Calculated properties

According to HSE06, the monoclinic P21/c phase of Hf<sub>0.5</sub>Zr<sub>0.5</sub>O<sub>2</sub> with 3.12% uncompensated vacancies on the O sublattice (stress-free, Hf<sub>16</sub>Zr<sub>16</sub>O<sub>62</sub> SQS supercell, one configuration) (remark: not checked against measurements) has a mean static permittivity (at fixed strain) of 18.3, a mean optical permittivity of 4.74, a lowest principal static permittivity (at fixed strain) of 15.3, a middle principal static permittivity (at fixed strain) of 18.7 and a highest principal static permittivity (at fixed strain) of 20.7. According to r2SCAN+rVV10, an N atom (in NH2; bonded to 2 H, and to O of the surface; accepting an H bond from O) of reacted NH (turned into NH2 (with H from the slab, on O)) on amorphous SiO<sub>2</sub> with 4.1 OH groups/nm² (0.69 nm⁻² coverage) (remark: one small patch, and a learned potential made the glass; the surface is metastable, as it has a lower form; other products may be lower) has a bond length N-H of 1.02 Å, a bond length N-O (to the surface) of 1.46 Å, a hydrogen-bond length from H to its acceptor (accepted from O) of 2.23 Å and a height above the adsorbate-free surface's top heavy atom of 0.1 Å. At the ωB97M-V/SMD//B3LYP-D4 level, the first intermediate in the aqueous cleavage of the Si-O bond of SiF-O at a corner of the cage Si4O6, whose other corners bear H (a cluster model of SiO2) by acid hydrolysis with H3O⁺ (3 further explicit waters, etchant at 1 mol/L, associative path; at this point: adduct) shows a Si-O Wiberg bond order (bond to the leaving group) of 0.66, an intrinsic atomic orbital charge on the central Si of 1.94 e and an intrinsic atomic orbital charge on the leaving O of -1.02 e. According to harmonic transition-state theory on optB88-vdW//rev-vdW-DF2, SiI<sub>2</sub>N(C(CH<sub>3</sub>)(NCH<sub>3</sub>))(CH<sub>3</sub>)* → SiIN(C(CH<sub>3</sub>)(NCH<sub>3</sub>))(CH<sub>3</sub>)* + I* on Si-terminated RhSi(011) (MnP-type, b < a < c) (remark: the same calculation in rev-vdW-DF2 missed its lab check on barriers; the saddle has no imaginary mode on a rigid slab) has a log10 of the forward rate constant in s⁻¹ (200 °C) of 12.4, a log10 of the forward rate constant in s⁻¹ (300 °C) of 12.4, a log10 of the forward rate constant in s⁻¹ (400 °C) of 12.4 and a log10 of the backward rate constant in s⁻¹ (300 °C, per site at unit coverages) of 6.9. According to PBEsol, the (312) twin boundary in rutile SnO2 (remark: from thin grains and few k-points, so it can be tenths of an eV off; the two grains' band edges are offset, which narrows the gap; a lower structure may exist; may depend on the cell's size) has a theoretical band gap of 0.17 eV. According to PBEsol, GaN in the B4 (wurtzite) structure (uniform switching path through layered-hexagonal, (0001) film, ε<sub>biax</sub> = -2%) (remark: not checked against measurements) has a switching barrier of 672.4 meV per formula unit. At the r2SCAN-D4//ωB97X-D3(BJ) level, the gas-phase dissociative ionization e⁻ + SnCl4(OMe2) → SnCl3(OMe2) + Cl⁺ + 2 e⁻ (remark: not checked against measurements) shows a thermochemical threshold energy at 0 K of 16.39 eV. At the r2SCAN on PBEsol geometries level, randomly distributed substitutional Zr on Si sites in zirconium monosilicide (ZrSi) (space group Cmcm) (Si-site fraction 12%, overall site fraction 6.2/100) shows a density of states at the Fermi level of 0.48 states/(eV atom). According to PBEsol, an isolated Cu adatom on Ru(0001) whose top layer contains Ge at a fraction of 1/4 (remark: the same calculation in r2SCAN+rVV10 missed its lab check on metal adatoms; the added element's arrangement is assumed) has an adsorption energy from the free atom (negative if bound) of -3.322 eV. At the r2SCAN with half a core hole level, an O atom (neighbours Ga at 1.81 Å (which has 4 O), Ga at 1.85 Å (4 O), Zn at 2.13 Å (4 O), In at 2.35 Å (6 O); 3.1 Å from the defect) at an O vacancy (charge +2; the missing O was bonded to 1 In, 1 Ga and 2 Zn; nearest metals Zn at 2.3 Å, Zn at 2.3 Å, Ga at 2.9 Å, Ga at 3.2 Å and In at 3.7 Å) in a-In–Ga–Zn–O with cation ratio In:Ga:Zn = 4:2:3 (spectral broadening 1 eV, measured ZnO peak used as the energy calibration standard) (remark: not checked against measurements; a learned potential made the glass; includes a lasting rearrangement of the glass) shows a peak cross-section of the O K-edge absorption (1st of 3 peaks) of 1.20 Mb, a peak cross-section of the O K-edge absorption (2nd of 3 peaks) of 1.25 Mb and a peak cross-section of the O K-edge absorption (3rd of 3 peaks) of 0.68 Mb. According to PBEsol, charge-compensated wurtzite AlN with 4.17% of the cation sites and 4.17% of the N sites vacant (unstressed, Al<sub>46</sub>N<sub>46</sub> simulation cell, collective (uniform) polarization switching through a layered hexagonal intermediate structure) has a spontaneous polarization (half the charge switched along c) of 114.8 μC/cm². At the r2SCAN level, B<sub>Si</sub> in zircon-type hafnium silicate shows a unpaired electrons (charge +1) of 0.0, a unpaired electrons (charge 0) of 1 and a unpaired electrons (charge -1) of 0.0. According to rev-vdW-DF2, I in place of one W atom 3.1 Å below the Si-terminated tetragonal WSi2(112) surface (remark: this method missed its lab check on pure metals; metastable, as a structure with a displaced host atom lies over 1 eV lower) has a substitution energy (I taken from gaseous HI minus ½ H2, W returned to solid W) of 5.73 eV. According to PBEsol ΔSCF on HSE06 geometries, an added F atom (bonded to 1 Si at 1.58 Å; 2.7 Å into the amorphous SiO2 from the interface) at a Si dangling bond (backed by three O) with added F (charge 0; 2.9 Å into the amorphous SiO2 from the interface) in a stack of SiO2 on Si(001) (remark: atoms' shifts narrowly missed their lab check; one small model of the interface) has a core-level F 1s binding energy (from the valence band maximum of Si, calibrated to one measured line) of 687.09 eV. According to r2SCAN, S<sub>O</sub> in baddeleyite-type hafnium oxide (O site type: 3 × Hf at mean 2.08 Å, spin polarization 0 μB at q = +6 and 1 μB at q = +5, metastable minimum used for q = +6) (remark: it has rearranged away from the named sites; the same atoms are lower as another defect; one charge is never the lowest (negative U); an unsure charge correction; such values missed their lab check) has a relaxation energy (charge +5, from the geometry of charge +6) of 2.71 eV. At the r2SCAN with HSE06 band edges level, Sb<sub>As</sub> in cubic boron arsenide (space group F-43m) (each chemical potential set to the energy per atom of the pure element) (remark: not checked against measurements) shows a formation energy with Fermi level in mid gap of 1.31 eV and a most stable charge with Fermi level in mid gap of 0.00 e. According to PBEsol ΔSCF on r2SCAN+rVV10 geometries, an N atom (bonded to 3 C, and to W of the surface) of intact adsorbed NMe3 on bare W(110) (coverage 0.88 per nm²) (remark: not checked against measurements) has a core-level N 1s binding-energy shift (relative to N bonded to 3 C in gaseous NMe3, after adding the adsorbate-free surface's work function) of 0.44 eV. At the HSE06 on r2SCAN geometries level, a Ga atom (bonded to 4 O; 3.90 Å from the defect) at interstitial H (charge -1; as H on metal; nearest metals In at 1.8 Å, In at 1.9 Å, Ga at 2.7 Å, Ga at 3.2 Å and In at 3.4 Å) in amorphous In-Ga-Zn oxide (In:Ga:Zn = 2:2:1) (remark: such values missed their lab check; a learned potential made the glass; usually not the lowest form at this charge) shows a quadrupole coupling C_Q of ⁷¹Ga of -20.0 MHz. According to harmonic transition-state theory on optB88-vdW//rev-vdW-DF2, the reaction RhCl* + H* → Rh* + HCl* on Rh(111) (remark: the same calculation in rev-vdW-DF2 missed its lab check on barriers; only an estimate, as no saddle converged) has a log10 of the forward rate constant in s⁻¹ (200 °C, per site at unit coverages) of -2.1, a log10 of the forward rate constant in s⁻¹ (300 °C, per site at unit coverages) of 0.7, a log10 of the forward rate constant in s⁻¹ (400 °C, per site at unit coverages) of 2.6 and a log10 of the backward rate constant in s⁻¹ (300 °C, per site at unit coverages) of 11.9. At the rev-vdW-DF2//r2SCAN+rVV10 level, the reaction Sn (second layer) + Si (top layer) → Sn (top layer) + Si (second layer) (direct exchange between the top two layers; the two bonded atoms swap places directly, with no adatom or vacancy to help) on clean (001) surface of silicon with 2×1 periodicity (periodic surface cell, 2.36 nm²) (remark: not checked against measurements; a bare dimer is flat rather than buckled in some state; its electronic state is in doubt) shows an activation barrier of 0.85 eV and a reverse barrier of 1.29 eV. According to detailed balance with unit sticking on RPBE//rev-vdW-DF2, ZrCl3 adsorbed on Si-terminated ZrSi2(021) (axes c < a < b) (remark: the same calculation in rev-vdW-DF2 missed its lab check on binding energies) has a log10 of the desorption rate constant in s⁻¹ (200 °C) of -3.3, a log10 of the desorption rate constant in s⁻¹ (300 °C) of 0.3 and a log10 of the desorption rate constant in s⁻¹ (400 °C) of 2.9. At the ωB97M-V//ωB97X-D3(BJ) level, the gas-phase reaction MoCl5 + C6H5OH → Mo(OC6H5)Cl4 + HCl (second reactant: a molecular model of a phenolic hydroxyl; surface modeled: an oxidised carbon mask, or a resist) shows a Eckart tunneling factor at the highest transition state (100 °C) of 1.5, a Eckart tunneling factor at the highest transition state (200 °C) of 1.3, a Eckart tunneling factor at the highest transition state (300 °C) of 1.2 and a Eckart tunneling factor at the highest transition state (400 °C) of 1.2. At the r2SCAN level, an interstitial O<sub>2</sub> molecule in amorphous In-Ga-Zn oxide (In:Ga:Zn = 1:1:2) (site next to a void, relaxing at q = 0 to triplet O<sub>2</sub> with no O–metal bonds) (remark: a learned potential made the glass; not checked against measurements, and a related check on crystals missed; one site in one model) shows an effective correlation energy U of 0.35 eV. At the PBEsol (partly with r2SCAN force constants) + T-matrix and Boltzmann transport level, Ag on C's site in 3C-SiC (space group F-43m) (charge +3, no free-carrier scattering, 1e20 defects/cm³) (remark: the same calculation in r2SCAN missed its lab check on dopants that give free carriers; the defect's scattering is probably a little low; from a small supercell, whose images affect the defect strongly) shows a mean phonon-defect scattering rate from the force-constant change alone (2 THz) of 0.56 ns⁻¹, a mean phonon-defect scattering rate from the force-constant change alone (3 THz) of 12 ns⁻¹, a mean phonon-defect scattering rate from the force-constant change alone (4 THz) of 230 ns⁻¹, a mean phonon-defect scattering rate from the force-constant change alone (6 THz) of 36 ns⁻¹, a mean phonon-defect scattering rate from the force-constant change alone (8 THz) of 120 ns⁻¹ and a mean phonon-defect scattering rate from the force-constant change alone (12 THz) of 120 ns⁻¹.